Computed values

## Zn2CrF6 (space group P21/c)
r2SCAN+U results
electron effective mass at 19° from the c axis: 0.52 m0
me* (19° from a*): 0.64 m0
electron effective mass along [010]: 0.65 m0

## Hg4CdSe5 (space group P3m1)
r2SCAN+rVV10 results
average Bader volume of Hg: 27.2 Å3
average Bader volume of Cd: 22.4 Å3
average Bader volume of Se: 31.6 Å3

## Lu5Ni2In4 (space group Pbam)
r²SCAN results
Drude plasma frequency: 3.23 eV
rms band velocity at the Fermi level: 4.08 ×10⁵ m/s
resistivity–mean free path product (ρλ): 21.1 ×10⁻¹⁶ Ω m²
lowest Drude plasma frequency: 1.89 eV
Drude plasma energy (maximum over directions): 4.51 eV
resistivity scaling figure of merit ρλ for the best axis: 12.3 ×10⁻¹⁶ Ω m²

## Rb2CoTiS4 (space group Fddd)
HSE06 results
calculated band gap: 2.83 eV

## Ce3Pt4 (space group R-3)
r²SCAN results
Drude plasma frequency: 2.08 eV
rms band velocity at the Fermi level: 1.73 ×10⁵ m/s
resistivity–mean free path product (ρλ): 25.3 ×10⁻¹⁶ Ω m²
lowest Drude plasma frequency: 1.84 eV
Drude plasma energy (maximum over directions): 2.50 eV
resistivity scaling figure of merit ρλ for the best axis: 19.5 ×10⁻¹⁶ Ω m²

## Fr2NaEuF6 (space group Fm-3m)
HSE06 results
calculated band gap: 5.15 eV

## MnPtO4 (space group I41md)
r2SCAN+U results
dNN(Mn–O): 1.89 Å
dNN(Pt–O): 1.96 Å

## Ni2MnF6 (space group P-31m)
r2SCAN+U shifted to the HSE06 gap results
static refractive index n(0): 1.55
electronic part of the relative permittivity (εel): 2.39
optical constant n at 589 nm: 1.56
long-wavelength birefringence: 0.018
double refraction for 589 nm light: 0.019
Abbe number: 56

## BaLaZn2 (space group P4/mmm)
r²SCAN results
spontaneous magnetization: 0.026 T
electron spin polarisation at εF: -5 %

## C26H32CaN2O14P2 (space group P-1)
r2SCAN+rVV10 results
calculated band gap: 2.82 eV

## AgAu6Ge (space group P4/mmm)
r²SCAN results
ρ × λ (worst axis): 13.4 ×10⁻¹⁶ Ω m²

## anti-PbO-type CoSe
r2SCAN+rVV10 results
bare Drude plasma energy: 2.16 eV
lowest volume plasmon energy Ep: 4.25 eV
transparency bandwidth above the plasmon resonance: 0.00 eV
total solar absorptance of an opaque surface: 57 %
VLT (10 nm film): 41 %
average interband ε₂ between 800 and 2500 nm: 17

## Ag2MgGeSe4 (space group I-4)
r2SCAN+rVV10 results
shear modulus: 12.1 GPa
Young's modulus (Y): 33.6 GPa
Poisson ratio: 0.39
ρ: 5.13 g/cm3
bulk modulus (K): 52.4 GPa
universal elastic anisotropy index: 0.72

## C4H4N4Cl2 (space group P21/c)
r2SCAN+rVV10 results
occupation n_3p per Cl atom: 5.0
occupied Cl 3p band center relative to the valence band maximum: -4.32 eV

## KNaGeO3 (space group Pna21)
HSE06 results
calculated minimum direct energy gap: 5.01 eV
calculated electronic band gap Eg with SOC included: 5.01 eV

## Ba3Pt2Sn4 (space group C2/m)
r²SCAN results
small-sphere absorption in water over the 400–700 nm range: 19 μm²/μm³
small-sphere absorption in water over the 700–1350 nm range: 6.4 μm²/μm³

## LiTlYBr5 (space group C2/c)
r2SCAN+rVV10 results
dNN(Li–Br): 2.48 Å
dNN(Y–Br): 2.78 Å
dNN(Tl–Br): 3.24 Å

## Ba3SrTa2O9 (space group P63/mmc)
r2SCAN + SOC results
VB spin splitting: 0.00 meV
VB spin-splitting coefficient α: 0.00 eV Å
SOC-induced conduction-band spin splitting: 0.00 meV
spin-splitting coefficient αCB: 0.00 eV Å

## ScRuAuZn (space group Pmmm)
r²SCAN results
elastic stiffness C44: 91.2 GPa
elastic stiffness C55: 91.3 GPa
elastic stiffness C66: 63.2 GPa

## La4PTe3 (space group Cmmm)
r2SCAN+rVV10 results
imaginary part of the interband dielectric function at 3 eV: 4.3
imaginary part of the interband dielectric function at 5 eV: 9.5

## RbInSiO4 (space group P31c)
r2SCAN shifted to the HSE06 gap results
static refractive index n(0): 1.61
electronic part of the relative permittivity (εel): 2.59
optical constant n at 589 nm: 1.63
long-wavelength birefringence: 0.037
double refraction for 589 nm light: 0.041
Abbe number: 47

## C14H18Cl2N6O6Pd (space group P-1)
r2SCAN+rVV10 results
mean net atomic charge of Pd from Bader analysis: 0.79 e
mean net atomic charge of C from Bader analysis: 0.63 e
mean net atomic charge of O from Bader analysis: -0.85 e
mean net atomic charge of N from Bader analysis: -0.85 e
mean net atomic charge of H from Bader analysis: 0.10 e
mean net atomic charge of Cl from Bader analysis: -0.55 e

## LaPdAu2 (space group Cmcm)
r²SCAN results
450 nm reflectance: 47 %
550 nm reflectance: 46 %
633 nm reflectance: 51 %
650 nm reflectance: 51 %

## ordered Cs1.5Rb0.5NaBi (space group P3m1)
r2SCAN + SOC results
VB spin splitting: 0.00 meV
SOC-induced conduction-band spin splitting: 0.00 meV

## CoNi2Sn4 (space group R-3m)
r²SCAN results
DOS(EF): 0.42 per eV per atom

## CuAsTe (space group Pnma)
r²SCAN results
electric field gradient Vzz at Cu: 1.36 ×10²¹ V/m²
electric field gradient asymmetry η at the copper nucleus: 0.74
modulus of the copper nuclear quadrupole coupling e²Qq/h: 7.22 MHz
max. NQR freq. (Cu): 3.93 MHz
electric field gradient Vzz at As: -18.6 ×10²¹ V/m²
electric field gradient asymmetry η at the arsenic nucleus: 0.16

## CdBeO2 (space group I-42d)
r2SCAN + SOC results
SOC-corrected r2SCAN band gap: 1.93 eV

## Sr4AsSe2Cl (space group I4/mmm)
r2SCAN+rVV10 results
in-plane (ab) electron effective mass: 0.39 m0
me* along c: 0.44 m0

## AgSc(SeO4)2 (space group R-3)
r²SCAN results
energy above the convex hull: 43 meV atom⁻¹
atomisation energy per atom: 4.18 eV/atom
ρ: 4.57 g/cm3

## Ta4CoP (space group I422)
r²SCAN results
bare Drude plasma energy: 1.80 eV
minimum unscreened ħω_p over polarizations: 1.67 eV
lowest volume plasmon energy Ep: 21.67 eV
total solar absorptance of an opaque surface: 43 %
VLT (10 nm film): 20 %
hyperbolic bandwidth: 0.00 eV

## ordered KI0.375Br0.125Cl0.5 (space group R-3m)
r2SCAN+rVV10 shifted to the HSE06 gap results
ordinary refractive index at 589 nm: 1.66
index of refraction for c-polarized light (589 nm): 1.67

## KCo(HCO2)3 (space group P6322)
r2SCAN+U results
maximum spin moment within an atomic sphere: 2.65 μB
avg. spin splitting (VBM − 1 eV to VBM): 0.010 eV
average spin splitting in the lowest 1 eV of unoccupied states: 0.003 eV
min E(other magnetic orders) − min E(altermagnetic orders): 1.7 meV per magnetic atom